Ti2CN (I4_1/amd), point defect H_{i}, in equilibrium with H2 at 1 bar, compound phases excluded / r²SCAN+rVV10 on rescaled r²SCAN geometries (remark: not checked against measurements) / log10 of the solubility in H atoms per host atom (100 °C): -26.8 / log10 of the solubility in H atoms per host atom (400 °C): -16.4 / log10 of the solubility in H atoms per host atom (800 °C): -11.6
CuAl2 (I4/mcm), point defect H_{i}, in equilibrium with H2 at 1 bar, compound phases excluded / PBEsol on rescaled r²SCAN geometries (remark: not checked against measurements) / log10 of the solubility in H atoms per host atom (100 °C): -7.8 / log10 of the solubility in H atoms per host atom (400 °C): -5.7 / log10 of the solubility in H atoms per host atom (800 °C): -4.7
V (Im-3m), H–vacancy complex, exposed to H2 gas at 1 bar, equilibrium vacancy population, compound formation suppressed / r²SCAN (remark: not checked against measurements; run without spin, though r2SCAN would give the crystal moments) / log10 of the solubility in H atoms per host atom (100 °C): -27.2 / log10 of the solubility in H atoms per host atom (400 °C): -16.2 / log10 of the solubility in H atoms per host atom (800 °C): -11.2
Ni (Fm-3m), point defect H_{i}, ferromagnetic, p(H2) = 1 bar, assuming no compound formation / PBEsol on rescaled RPBE geometries (remark: beyond the dilute limit, so only a formal value) / log10 of the solubility in H atoms per host atom (100 °C): -1.5
W (Im-3m), H–vacancy complex, exposed to H2 gas at 1 bar, equilibrium vacancy population, compound formation suppressed / RPBE on rescaled r²SCAN geometries (remark: not checked against measurements; it has a very soft mode at the vacancy, so its vibrations are rough) / log10 of the solubility in H atoms per host atom (100 °C): -43.2 / log10 of the solubility in H atoms per host atom (400 °C): -24.8 / log10 of the solubility in H atoms per host atom (800 °C): -16.2
Ag (Fm-3m), H trapped at a vacancy, vacancies in equilibrium, under 1 bar of H2, if no compound forms / RPBE on rescaled r²SCAN geometries (remark: not checked against measurements) / log10 of the solubility in H atoms per host atom (100 °C): -19.1 / log10 of the solubility in H atoms per host atom (400 °C): -11.5 / log10 of the solubility in H atoms per host atom (800 °C): -8.0
Ni3Si (Pm-3m), point defect H_{i}, in equilibrium with H2 at 1 bar, compound phases excluded / RPBE on rescaled r²SCAN geometries (remark: not checked against measurements) / log10 of the solubility in H atoms per host atom (100 °C): -4.6 / log10 of the solubility in H atoms per host atom (400 °C): -4.4 / log10 of the solubility in H atoms per host atom (800 °C): -4.3